r2SCAN shifted to the HSE06 gap + SOC gives Li6Po2Se (space group I4/mmm) an ordinary refractive index at 589 nm of 2.46 and an index of refraction along c at a wavelength of 589 nm of 2.49.

r2SCAN+rVV10 shifted to the HSE06 gap gives ordered Cs0.5Rb0.5SbSe2 (space group C2) a b-axis refractive index at 589 nm of 2.25, a RI at 589 nm (vibration direction 15° from a) of 2.60 and a refractive index at 589 nm at 15° to the c axis of 3.37.

r2SCAN+rVV10 shifted to the HSE06 gap gives Ba2GeAsN (space group P21/m) a refractive index at 589 nm at 5° to the c axis of 2.97, a b-axis refractive index at 589 nm of 3.47 and a refractive index (589 nm, nearly ⊥ bc plane) of 3.70.

r2SCAN shifted to the HSE06 gap predicts that sodium orthotellurate (space group R-3) has an ordinary refractive index at 589 nm of 1.67 and an index of refraction along c at a wavelength of 589 nm of 1.72.

r2SCAN+rVV10 shifted to the HSE06 gap predicts that SnSi2Te6 (space group C2/c) has a refractive index n along [100] at λ = 589 nm of 3.72, a b-axis refractive index at 589 nm of 3.96 and a n(589 nm, E ⊥ ab) of 4.41.

r2SCAN+rVV10 shifted to the HSE06 gap gives Cs2PdBr4Cl2 (space group I4/mmm) an ordinary refractive index at 589 nm of 2.93 and an index of refraction along c at a wavelength of 589 nm of 2.28.

r2SCAN+rVV10 shifted to the HSE06 gap gives CsTl2U3S8 (space group Cm) a RI at 589 nm (vibration direction 3° from a) of 1.21, a n (λ = 589 nm, E nearly ⊥ ab) of 2.37 and a b-axis refractive index at 589 nm of 2.53.

r2SCAN+rVV10 shifted to the HSE06 gap predicts that C6H6CuIN2O (space group P21/c) has a b-axis refractive index at 589 nm of 1.93, a RI at 589 nm (vibration direction 27° from a) of 2.17 and a refractive index at 589 nm at 44° to the c axis of 2.32.

r2SCAN+rVV10 shifted to the HSE06 gap predicts that C6H5Cl2N (space group P21/c) has a b-axis refractive index at 589 nm of 1.64, a refractive index (589 nm, nearly ⊥ bc plane) of 1.91 and a refractive index at 589 nm at 3° to the c axis of 2.08.

r2SCAN shifted to the HSE06 gap predicts that Sr3CaRhO6 (space group R-3c) has an ordinary refractive index at 589 nm of 0.75 and an index of refraction along c at a wavelength of 589 nm of 1.12.

r2SCAN+rVV10 shifted to the HSE06 gap gives C6H12N2O6P2Zn2 (space group P21/c) a RI at 589 nm (vibration direction 10° from a) of 1.66, a n (λ = 589 nm, E nearly ⊥ ab) of 1.67 and a b-axis refractive index at 589 nm of 1.68.

r2SCAN shifted to the HSE06 gap gives Rb4PtSi2O7 (space group P-1) a refractive index at 589 nm at 16° to the c axis of 1.63, a RI at 589 nm (vibration direction 12° from a) of 1.64 and a principal refractive index at 589 nm (49° from b) of 1.74.

r2SCAN+rVV10 shifted to the HSE06 gap predicts that AgIn4AlTe8 (space group P-42m) has an ordinary refractive index at 589 nm of 3.20 and an index of refraction along c at a wavelength of 589 nm of 3.58.

r2SCAN+rVV10 shifted to the HSE06 gap predicts that BaAgAsS3 (space group C2/m) has a refractive index at 589 nm at 20° to the c axis of 2.69, a b-axis refractive index at 589 nm of 2.78 and a RI at 589 nm (vibration direction 43° from a) of 2.99.

r2SCAN+rVV10 shifted to the HSE06 gap predicts that RbCu2SnCl8 (space group P-1) has a principal refractive index at 589 nm (10° from b) of 1.67, a n (λ = 589 nm, E nearly ⊥ ab) of 1.70 and a refractive index (589 nm, nearly ⊥ bc plane) of 1.89.

r2SCAN+U shifted to the HSE06 gap predicts that AcWO4 (space group C2/c) has a RI at 589 nm (vibration direction 57° from a) of 2.20, a b-axis refractive index at 589 nm of 2.21 and a refractive index at 589 nm at 19° to the c axis of 2.26.

r2SCAN shifted to the HSE06 gap predicts that FrScO2 (space group Pna21) has a refractive index n along [100] at λ = 589 nm of 1.87, a b-axis refractive index at 589 nm of 1.86 and an index of refraction along c at a wavelength of 589 nm of 1.87.

r2SCAN shifted to the HSE06 gap gives GdTbAg2S4 (space group Cmm2) a refractive index n along [100] at λ = 589 nm of 2.83, a b-axis refractive index at 589 nm of 2.82 and an index of refraction along c at a wavelength of 589 nm of 2.74.

r2SCAN+rVV10 shifted to the HSE06 gap gives C13H19ClO3 (space group P-1) a refractive index at 589 nm at 46° to the c axis of 1.63, a principal refractive index at 589 nm (14° from b) of 1.65 and a refractive index at 589 nm at 44° to the c axis of 1.68.

r2SCAN+U+rVV10 shifted to the HSE06 gap predicts that molybdenum pentafluoride (space group C2/c) has an index of refraction along c at a wavelength of 589 nm of 1.71, a b-axis refractive index at 589 nm of 1.81 and a RI (589 nm, ⊥ bc plane) of 1.90.

r2SCAN+U shifted to the HSE06 gap gives Mn2FeTi3(PO4)6 (space group R3) an ordinary refractive index at 589 nm of 1.89 and an index of refraction along c at a wavelength of 589 nm of 1.86.

r2SCAN+rVV10 shifted to the HSE06 gap gives C7H9AuCl2N (space group C2/m) a b-axis refractive index at 589 nm of 1.69, a refractive index (589 nm, nearly ⊥ bc plane) of 2.06 and a refractive index at 589 nm at 3° to the c axis of 2.10.

r2SCAN shifted to the HSE06 gap + SOC gives NaCdAuTe2 (space group Pccm) a refractive index n along [100] at λ = 589 nm of 2.98, a b-axis refractive index at 589 nm of 3.48 and an index of refraction along c at a wavelength of 589 nm of 2.93.

r2SCAN+rVV10 shifted to the HSE06 gap predicts that WSe6AtCl6 (space group P-1) has a refractive index at 589 nm at 41° to the c axis of 2.80, a principal refractive index at 589 nm (43° from b) of 2.99 and a RI at 589 nm (vibration direction 18° from a) of 3.28.